First-principles data

Zr$_{6}$Se$_{3}$S (space group Amm2) by OFR2 (remark: doubtful: it includes the strain energy of another functional's geometry) => E$_{mix}$ (ref. Zr$_{3}$Se$_{2}$ and Zr$_{3}$S$_{2}$, both I4/mmm) 8.564 meV atom⁻¹